Simulation summary

According to DFT (r2SCAN), an O atom (neighbours Zn at 1.94 Å (which has 4 O), In at 2.09 Å (5 O), Zn at 2.10 Å (4 O), In at 2.23 Å (5 O); 2.66 Å from the defect) at interstitial H (charge 0; as H on metal; nearest metals Zn at 1.8 Å, Ga at 3.1 Å, Zn at 3.2 Å, In at 3.2 Å and In at 3.3 Å) in reduced-density amorphous InGaZnO<sub>4</sub> (ρ = 5.24 g cm⁻³) (remark: a learned potential made the glass; this form is never the stable one in HSE06) has a net s spin on the atom (in its PAW sphere) of 0.002 electrons and a net p spin on the atom (in its PAW sphere) of 0.047 electrons.
According to LAK on r2SCAN geometries, an O atom (neighbours Ga at 1.81 Å (which has 4 O), Ga at 1.85 Å (4 O), In at 2.15 Å (5 O); 2.57 Å from the defect) at interstitial H (charge 0; as H on metal; nearest metals Ga at 2.2 Å, Ga at 2.9 Å, In at 3.1 Å, Ga at 3.3 Å and Ga at 3.3 Å) in amorphous In-Ga oxide (In:Ga = 1:5) (remark: a learned potential made the glass; the structure isn't a minimum in HSE06; this form is never the stable one in HSE06) has a net s spin on the atom (in its PAW sphere) of 0.003 electrons and a net p spin on the atom (in its PAW sphere) of 0.044 electrons.